Computed values

Crystal	System	Theory	Remark	Result
bare anatase TiO2(101)	surface Ti atom (bonded to 5 O, and to N of the adsorbate; 0.7 Å below the adsorbate-free surface's top heavy atom) beside intact adsorbed HNMe2, coverage 0.86 per nm²	r²SCAN on r²SCAN+rVV10 geometries	-	net Bader charge of the titanium atom in the ground state 2.29 e; Q$_{Bader}$ of Ti (final state, incl. core-hole charge) 2.08 e
bare C54-TiSi2(001)	surface Ti atom (bonded to 8 Si, and to N of the adsorbate; 0.2 Å above the adsorbate-free surface's top heavy atom; one of 2 alike) beside intact adsorbed ZrCp(NMe2)3, coverage 0.64 per nm²	r²SCAN on r²SCAN+rVV10 geometries	the thin slab distorts; the surface is metastable, as it has a lower form; at best metastable, as a reacted form is lower	net Bader charge of the titanium atom in the ground state 1.36 e; Q$_{Bader}$ of Ti (final state, incl. core-hole charge) 0.96 e; spread of initial-state Ti 2p3/2 binding-energy shifts over like sites (maximum minus minimum) 0.06 eV